We ran PBE+D3(BJ) on MgSnO2 [P4mm, No. 99] (remark: doubtful) and found that its lattice constant c is 4.577 Å. When W3ReSe8 [P-6m2] (+1.6% uniaxial strain along [11-20]) is calculated with PBE+D3(BJ), the lattice constant c is 25.38 Å, the density is 9.519 g/cm³, the mean distance to the nearest neighbour is 2.527 Å, the shortest distance from Se to its first shell of neighbours is 2.516 Å, the longest distance from Se to its first shell of neighbours is 2.542 Å and the mean transverse strain is -0.300 %. We ran PBEsol on TiCo [P-6m2] (remark: doubtful) and found that its lattice constant c is 3.756 Å. When high quartz (silicon(IV) oxide) (-0.75% biaxial strain in the (10-10) plane) is calculated with PBEsol, the lattice constant c is 5.521 Å, the density is 2.422 g/cm³, the mean distance to the nearest neighbour is 1.613 Å, the shortest distance from O to its first shell of neighbours is 1.612 Å, the longest distance from O to its first shell of neighbours is 1.615 Å and the strain normal to the (10-10) plane is 0.775 %. Experiment gives unstrained SiO2 (high quartz, P6222) a = 4.999, c = 5.457 Å. Experiment gives unstrained SiO2 (β-quartz, P6222) a density of 2.53 g/cm³. When ordered MnS0.5Se0.5 [P3m1, No. 156] (-0.8% biaxial strain in the (10-10) plane) is calculated with PBEsol (remark: not the ground state), the lattice constant c is 6.485 Å, the density is 4.029 g/cm³, the mean distance to the nearest neighbour is 2.421 Å, the shortest distance from Mn to its first shell of neighbours is 2.386 Å, the longest distance from Mn to its first shell of neighbours is 2.536 Å and the strain normal to the (10-10) plane is 0.962 %. We ran PBEsol on Pt6GeSi2 [P31m, No. 157] (+1.5% biaxial strain in the (0001) plane) (remark: doubtful: the cell's symmetry or starting geometry may have kept it from a lower structure) and found that its lattice constant c is 3.415 Å, its density is 16.27 g/cm³, its mean distance to the nearest neighbour is 2.437 Å, its shortest distance from Si to its first shell of neighbours is 2.370 Å, its longest distance from Si to its first shell of neighbours is 2.370 Å and its strain normal to the (0001) plane is -2.212 %. When graphite (C) [P63/mmc] (+3% biaxial strain in the (0001) plane) is calculated with rVV10 (remark: doubtful), the lattice constant c is 6.775 Å and the strain normal to the (0001) plane is 0.629 %. Experiment gives unstrained C (graphite, P63/mmc) a = 2.456, c = 6.706 Å. We ran PBE on Mg5LaY4 [P4/mmm, No. 123] (-0.5% uniaxial strain along [100]) and found that its lattice constant c is 19.36 Å, its density is 3.636 g/cm³, its mean distance to the nearest neighbour is 3.303 Å, its shortest distance from La to its first shell of neighbours is 3.434 Å, its longest distance from La to its first shell of neighbours is 4.001 Å and its mean transverse strain is 0.214 %. When rutile titanium(IV) oxide (+1.5% biaxial strain in the (100) plane) is calculated with PBE, the lattice constant c is 3.008 Å, the density is 4.103 g/cm³, the mean distance to the nearest neighbour is 1.972 Å, the shortest distance from O to its first shell of neighbours is 1.972 Å, the longest distance from O to its first shell of neighbours is 2.005 Å and the strain normal to the (100) plane is -1.811 %. In experiments on unstrained TiO2 (rutile, P42/mnm), a = 4.594, c = 2.959 Å and the density is 4.25 g/cm³ (from X-ray cell). When Cu2Cd2N [P4/mmm] is calculated with r2SCAN (remark: doubtful), the lattice constant c is 5.258 Å. We ran LDA on In4NAs3 [R3m, No. 160] (-2.4% biaxial strain in the (10-10) plane) and found that its lattice constant c is 39.34 Å, its density is 6.167 g/cm³, its mean distance to the nearest neighbour is 2.407 Å, its shortest distance from N to its first shell of neighbours is 2.124 Å, its longest distance from N to its first shell of neighbours is 2.508 Å and its strain normal to the (10-10) plane is 2.678 %. When AlInGa2Sb4 [P-4m2] (-0.5% biaxial strain in the (100) plane) is calculated with PBE, the lattice constant c is 12.60 Å, the density is 5.067 g/cm³, the mean distance to the nearest neighbour is 2.717 Å, the shortest distance from Al to its first shell of neighbours is 2.704 Å, the longest distance from Al to its first shell of neighbours is 2.709 Å and the strain normal to the (100) plane is 0.378 %.